r2SCAN+U gives Sc$_{2}$NiO$_{5}$ (C2/c) an atomic volume of 11 Å3/atom.